First-principles data

## Ca2N2F [C2/c], holes
r2SCAN + spin-orbit coupling results
remark: The undoped crystal's own electrons and holes change the coefficient by 10 μV/K or more up to 10²¹ per cm³ at 300 K, up to 10²¹ at 600 K and up to 10²¹ at 900 K, and the second set's often at heavier doping and lower temperature too. Those values, of which some even have their sign reversed, hang on the overlap, and on giving electrons and holes the same relaxation time. r2SCAN can close a real gap. HSE06 gives these bands no gap
Seebeck coefficient at 600 K and a carrier concentration of 1e+18 cm⁻³: -2 uV/K
Seebeck coefficient at 600 K and a carrier concentration of 1e+19 cm⁻³: -2 uV/K
Seebeck coefficient at 600 K and a carrier concentration of 1e+20 cm⁻³: -2 uV/K
Seebeck coefficient at 600 K and a carrier concentration of 1e+21 cm⁻³: -8 uV/K

## rhombohedral cesium tribromogermanate, negative charge carriers (e⁻)
HSE06 + spin-orbit coupling results
Seebeck coefficient at 600 K and a carrier concentration of 1e+18 cm⁻³: -487 uV/K
Seebeck coefficient at 600 K and a carrier concentration of 1e+19 cm⁻³: -301 uV/K
Seebeck coefficient at 600 K and a carrier concentration of 1e+20 cm⁻³: -168 uV/K
Seebeck coefficient at 600 K and a carrier concentration of 1e+21 cm⁻³: -75 uV/K

## orthorhombic vanadium dioxide fluoride (VO2F) [No. 62], negative charge carriers (e⁻)
HSE06 + spin-orbit coupling results
Seebeck coefficient at 600 K and a carrier concentration of 1e+18 cm⁻³: -798 uV/K
Seebeck coefficient at 600 K and a carrier concentration of 1e+19 cm⁻³: -600 uV/K
Seebeck coefficient at 600 K and a carrier concentration of 1e+20 cm⁻³: -403 uV/K
Seebeck coefficient at 600 K and a carrier concentration of 1e+21 cm⁻³: -213 uV/K

## UH12C8O6 [P-1], holes
r2SCAN + spin-orbit coupling results
Seebeck coefficient at 600 K and a carrier concentration of 1e+18 cm⁻³: 751 uV/K
Seebeck coefficient at 600 K and a carrier concentration of 1e+19 cm⁻³: 553 uV/K
Seebeck coefficient at 600 K and a carrier concentration of 1e+20 cm⁻³: 354 uV/K
Seebeck coefficient at 600 K and a carrier concentration of 1e+21 cm⁻³: 155 uV/K

## rhombohedral potassium hexafluorophosphate (KPF6) [No. 148], negative charge carriers (e⁻)
HSE06 + spin-orbit coupling results
Seebeck coefficient at 600 K and a carrier concentration of 1e+18 cm⁻³: -515 uV/K
Seebeck coefficient at 600 K and a carrier concentration of 1e+19 cm⁻³: -319 uV/K
Seebeck coefficient at 600 K and a carrier concentration of 1e+20 cm⁻³: -140 uV/K

## monoclinic CuMo2SbO8 [No. 15], holes
r2SCAN + spin-orbit coupling results
remark: The undoped crystal's own electrons and holes change the coefficient by 10 μV/K or more up to 10¹⁹ per cm³ at 600 K and up to 10²⁰ at 900 K, and the second set's often at heavier doping and lower temperature too. Those values, of which some even have their sign reversed, hang on the gap, and on giving electrons and holes the same relaxation time. r2SCAN usually makes a gap too narrow. HSE06 gives these bands a gap of 1.51 eV; The holes are so heavy that they may hop rather than move in bands, which the calculation assumes
Seebeck coefficient at 600 K and a carrier concentration of 1e+18 cm⁻³: -342 uV/K
Seebeck coefficient at 600 K and a carrier concentration of 1e+19 cm⁻³: 491 uV/K
Seebeck coefficient at 600 K and a carrier concentration of 1e+20 cm⁻³: 400 uV/K
Seebeck coefficient at 600 K and a carrier concentration of 1e+21 cm⁻³: 200 uV/K

## TiSnGeO6 [P-31c], electrons
HSE06 + spin-orbit coupling results
Seebeck coefficient at 600 K and a carrier concentration of 1e+18 cm⁻³: -630 uV/K
Seebeck coefficient at 600 K and a carrier concentration of 1e+19 cm⁻³: -432 uV/K
Seebeck coefficient at 600 K and a carrier concentration of 1e+20 cm⁻³: -240 uV/K
Seebeck coefficient at 600 K and a carrier concentration of 1e+21 cm⁻³: -86 uV/K

## trigonal GaSiS3 [No. 162], holes
HSE06 + spin-orbit coupling results
Seebeck coefficient at 600 K and a carrier concentration of 1e+18 cm⁻³: 731 uV/K
Seebeck coefficient at 600 K and a carrier concentration of 1e+19 cm⁻³: 533 uV/K
Seebeck coefficient at 600 K and a carrier concentration of 1e+20 cm⁻³: 334 uV/K
Seebeck coefficient at 600 K and a carrier concentration of 1e+21 cm⁻³: 135 uV/K

## beta-Ba3Y(BO3)3, holes
HSE06 + spin-orbit coupling results
remark: The holes are so heavy that they may hop rather than move in bands, which the calculation assumes
Seebeck coefficient at 600 K and a carrier concentration of 1e+18 cm⁻³: 796 uV/K
Seebeck coefficient at 600 K and a carrier concentration of 1e+19 cm⁻³: 597 uV/K
Seebeck coefficient at 600 K and a carrier concentration of 1e+20 cm⁻³: 398 uV/K
Seebeck coefficient at 600 K and a carrier concentration of 1e+21 cm⁻³: 196 uV/K

## tetragonal AgAlGeSe4 [No. 82], holes
HSE06 + spin-orbit coupling results
Seebeck coefficient at 600 K and a carrier concentration of 1e+18 cm⁻³: 768 uV/K
Seebeck coefficient at 600 K and a carrier concentration of 1e+19 cm⁻³: 570 uV/K
Seebeck coefficient at 600 K and a carrier concentration of 1e+20 cm⁻³: 374 uV/K
Seebeck coefficient at 600 K and a carrier concentration of 1e+21 cm⁻³: 183 uV/K

## wurtzite boron monoarsenide [No. 186], negative charge carriers (e⁻)
HSE06 + spin-orbit coupling results
Seebeck coefficient at 600 K and a carrier concentration of 1e+18 cm⁻³: -624 uV/K
Seebeck coefficient at 600 K and a carrier concentration of 1e+19 cm⁻³: -427 uV/K
Seebeck coefficient at 600 K and a carrier concentration of 1e+20 cm⁻³: -239 uV/K
Seebeck coefficient at 600 K and a carrier concentration of 1e+21 cm⁻³: -108 uV/K

## monoclinic FePSe [No. 14], negative charge carriers (e⁻)
r2SCAN + spin-orbit coupling results
remark: The undoped crystal's own electrons and holes change the coefficient by 10 μV/K or more up to 10¹⁹ per cm³ at 900 K, and the second set's often at heavier doping and lower temperature too. Those values hang on the gap, and on giving electrons and holes the same relaxation time. r2SCAN usually makes a gap too narrow
Seebeck coefficient at 600 K and a carrier concentration of 1e+18 cm⁻³: -841 uV/K
Seebeck coefficient at 600 K and a carrier concentration of 1e+19 cm⁻³: -643 uV/K
Seebeck coefficient at 600 K and a carrier concentration of 1e+20 cm⁻³: -445 uV/K
Seebeck coefficient at 600 K and a carrier concentration of 1e+21 cm⁻³: -248 uV/K

## Ca2NbO3N [Cmc21], holes
HSE06 + spin-orbit coupling results
Seebeck coefficient at 600 K and a carrier concentration of 1e+18 cm⁻³: 843 uV/K
Seebeck coefficient at 600 K and a carrier concentration of 1e+19 cm⁻³: 645 uV/K
Seebeck coefficient at 600 K and a carrier concentration of 1e+20 cm⁻³: 447 uV/K
Seebeck coefficient at 600 K and a carrier concentration of 1e+21 cm⁻³: 250 uV/K

## α-cristobalite germanium(IV) oxide [No. 92], negative charge carriers (e⁻)
r2SCAN + spin-orbit coupling results
Seebeck coefficient at 600 K and a carrier concentration of 1e+18 cm⁻³: -481 uV/K
Seebeck coefficient at 600 K and a carrier concentration of 1e+19 cm⁻³: -286 uV/K
Seebeck coefficient at 600 K and a carrier concentration of 1e+20 cm⁻³: -115 uV/K

## LaB3O6 [C2/c], electrons
r2SCAN + spin-orbit coupling results
remark: The electrons are so heavy that they may hop rather than move in bands, which the calculation assumes
Seebeck coefficient at 600 K and a carrier concentration of 1e+18 cm⁻³: -912 uV/K
Seebeck coefficient at 600 K and a carrier concentration of 1e+19 cm⁻³: -714 uV/K
Seebeck coefficient at 600 K and a carrier concentration of 1e+20 cm⁻³: -516 uV/K
Seebeck coefficient at 600 K and a carrier concentration of 1e+21 cm⁻³: -317 uV/K

## cubic strontium nitride fluoride (Sr2NF) [No. 227], negative charge carriers (e⁻)
HSE06 + spin-orbit coupling results
Seebeck coefficient at 600 K and a carrier concentration of 1e+18 cm⁻³: -459 uV/K
Seebeck coefficient at 600 K and a carrier concentration of 1e+19 cm⁻³: -265 uV/K
Seebeck coefficient at 600 K and a carrier concentration of 1e+20 cm⁻³: -103 uV/K

## hexagonal barium zirconium trisilicate (BaZrSi3O9) [No. 188], negative charge carriers (e⁻)
r2SCAN + spin-orbit coupling results
Seebeck coefficient at 600 K and a carrier concentration of 1e+18 cm⁻³: -740 uV/K
Seebeck coefficient at 600 K and a carrier concentration of 1e+19 cm⁻³: -542 uV/K
Seebeck coefficient at 600 K and a carrier concentration of 1e+20 cm⁻³: -343 uV/K
Seebeck coefficient at 600 K and a carrier concentration of 1e+21 cm⁻³: -144 uV/K

## Ag2HgGeTe4 [I-4], holes
r2SCAN + spin-orbit coupling results
remark: The undoped crystal's own electrons and holes change the coefficient by 10 μV/K or more up to 10¹⁹ per cm³ at 300 K, up to 10¹⁹ at 600 K and up to 10²⁰ at 900 K, and the second set's often at heavier doping and lower temperature too. Those values, of which some even have their sign reversed, hang on the gap, and on giving electrons and holes the same relaxation time. r2SCAN usually makes a gap too narrow. HSE06 gives these bands a gap of 0.33 eV
Seebeck coefficient at 600 K and a carrier concentration of 1e+18 cm⁻³: -55 uV/K
Seebeck coefficient at 600 K and a carrier concentration of 1e+19 cm⁻³: 86 uV/K
Seebeck coefficient at 600 K and a carrier concentration of 1e+20 cm⁻³: 166 uV/K
Seebeck coefficient at 600 K and a carrier concentration of 1e+21 cm⁻³: 64 uV/K

## AgGaOS [P21/c], electrons
HSE06 + spin-orbit coupling results
Seebeck coefficient at 600 K and a carrier concentration of 1e+18 cm⁻³: -433 uV/K
Seebeck coefficient at 600 K and a carrier concentration of 1e+19 cm⁻³: -242 uV/K
Seebeck coefficient at 600 K and a carrier concentration of 1e+20 cm⁻³: -87 uV/K

## orthorhombic Sc3TaO7 [No. 20], holes
r2SCAN + spin-orbit coupling results
Seebeck coefficient at 600 K and a carrier concentration of 1e+18 cm⁻³: 741 uV/K
Seebeck coefficient at 600 K and a carrier concentration of 1e+19 cm⁻³: 543 uV/K
Seebeck coefficient at 600 K and a carrier concentration of 1e+20 cm⁻³: 346 uV/K
Seebeck coefficient at 600 K and a carrier concentration of 1e+21 cm⁻³: 157 uV/K

## BaAg2GeSe2S2 [C2], electrons
HSE06 + spin-orbit coupling results
Seebeck coefficient at 600 K and a carrier concentration of 1e+18 cm⁻³: -495 uV/K
Seebeck coefficient at 600 K and a carrier concentration of 1e+19 cm⁻³: -302 uV/K
Seebeck coefficient at 600 K and a carrier concentration of 1e+20 cm⁻³: -135 uV/K
Seebeck coefficient at 600 K and a carrier concentration of 1e+21 cm⁻³: -57 uV/K

## monoclinic magnesium metaniobate (MgNb2O6) [No. 12], holes
HSE06 + spin-orbit coupling results
Seebeck coefficient at 600 K and a carrier concentration of 1e+18 cm⁻³: 825 uV/K
Seebeck coefficient at 600 K and a carrier concentration of 1e+19 cm⁻³: 626 uV/K
Seebeck coefficient at 600 K and a carrier concentration of 1e+20 cm⁻³: 428 uV/K
Seebeck coefficient at 600 K and a carrier concentration of 1e+21 cm⁻³: 234 uV/K

## chalcopyrite copper indium ditelluride, negative charge carriers (e⁻)
r2SCAN + spin-orbit coupling results
remark: The undoped crystal's own electrons and holes change the coefficient by 10 μV/K or more up to 10¹⁸ per cm³ at 600 K and up to 10¹⁹ at 900 K, and the second set's often at heavier doping and lower temperature too. Those values hang on the gap, and on giving electrons and holes the same relaxation time. r2SCAN usually makes a gap too narrow. HSE06 gives these bands a gap of 0.80 eV
Seebeck coefficient at 600 K and a carrier concentration of 1e+18 cm⁻³: -220 uV/K
Seebeck coefficient at 600 K and a carrier concentration of 1e+19 cm⁻³: -126 uV/K
Seebeck coefficient at 600 K and a carrier concentration of 1e+20 cm⁻³: -123 uV/K

## monoclinic Ca2MoO5 [No. 5], holes
HSE06 + spin-orbit coupling results
Seebeck coefficient at 600 K and a carrier concentration of 1e+18 cm⁻³: 767 uV/K
Seebeck coefficient at 600 K and a carrier concentration of 1e+19 cm⁻³: 568 uV/K
Seebeck coefficient at 600 K and a carrier concentration of 1e+20 cm⁻³: 371 uV/K
Seebeck coefficient at 600 K and a carrier concentration of 1e+21 cm⁻³: 180 uV/K